DFT results

compound  symmetry  system  method  surface energy [J m⁻²]
(011) CsTmSiS4 surface  P212121  terminated by S (out of 3 S) over half a layer of Tm, S, Si, 2 S (out of 3 S) and Cs  r²SCAN+rVV10  0.36
CaRu2Ge2 (calcium ruthenium germanide)  I4/mmm  (101) surface plane, terminated by half a layer of Ca over Ru  r2SCAN  1.88